| Formula | Space group | Case | Method | Mean transverse strain ε_trans [%] |
|---|---|---|---|---|
| Ti2TaNbRu4 | P4/mmm | uniaxial [110] strain of -1% | r2SCAN meta-GGA | 0.341 |